Calculated properties

Task: estimate the rev-vdW-DF2 result for the reaction Ru(C6H6)(chd)* → Ru(cyclo[CCHCHCHCHCH])(chd)* + H* on Ru(10-15) precovered with 1.2 chd per nm² (1.69 nm² cell, chd: 1,3-cyclohexadiene).
Answer: C-H distance in the transition state (breaking bond) 1.66 Å, magnitude of the transition state's imaginary frequency (rigid slab) 594 cm-1, net Bader charge on the adsorbate in the transition state -0.83 e and zero-point correction to the forward barrier -0.19 eV

Q: What does HSE06 give for a copper-for-aluminum substitution (CuAl) in zincblende aluminum phosphide [#216] (remark: this method missed its lab check on levels)?
A: The emission width at 300 K (electron capture at charge -1) is 0.24 eV.

Q: What does PBE0-D3(BJ) on r²SCAN+rVV10 geometries give for the reaction Si-N + HBr → Si-Br + H-N of one molecule with one Si-N bond in H-containing amorphous SiBCN (8 at.% H, simulated as Si28B24N54C8H10) (at one 1.76 Å bond chosen for a low-lying TS, where the attacked Si has 4 N neighbors and the leaving N has 1 H and 2 Si, at 123° and 123° to the bond) (remark: the glass is a bond-switching model; this glass's gap and easiest reactions may be those of defects)?
A: The calculated gap of the cell at Γ (before the molecule comes) is 4.30 eV.

Q: What does PBE0-D3(BJ)/SMD//B3LYP-D4 give for the Ti-O bond-breaking step in the wet etch of Ti(OSiH3)2(OH)-OSiH3 (cluster model of Ti silicate) by aqueous H2O2 (O-O bond retained) (3 extra explicit H2O, [etchant] = 1 M, incoming ligand coordinates to the metal first) (remark: this method missed its lab check; the metal has fewer neighbors than in many solids, so may react far more easily than its film; the metal may hold too few waters; ωB97M-V's barriers on metals are below measured ones; forms with a further bridge, which can be much lower, were left out)?
A: The Gibbs energy barrier at 25 °C (largest rise from the reactants or any minimum reached first) is 43.9 kJ/mol and the log10 of the Eyring rate per bond in s⁻¹ (25 °C, 1 mol/L of etchant) is 5.1.